Calculated properties

## VMoC2 in No. 166
DFT-PBEsol results
heat of formation: -0.24 eV/atom

## In3PSb2 in No. 44
PET-OMat-S (machine-learned potential) results
heat of formation: -0.13 eV/atom

## ordered ZnS0.5Se0.5 in No. 115
PET-OMAD-S (machine-learned potential) results
heat of formation: -0.74 eV/atom

## ordered Hf1.5Zr0.5N in No. 38
DFT-PBE results
remark: doubtful: it includes the strain energy of another functional's geometry
heat of formation: -1.21 eV/atom

## CSi5 in No. 119
DFT-PBEsol results
heat of formation: 0.23 eV/atom

## AuInAsBr in No. 156
PBE+D3(BJ) results
heat of formation: -0.08 eV/atom

## chromium dihydride in No. 225
DFT-r2SCAN results
remark: not the ground state; doubtful
heat of formation: 0.00 eV/atom

## ordered Ge0.1Si0.9 in No. 160
DFT-PBE results
heat of formation: 0.01 eV/atom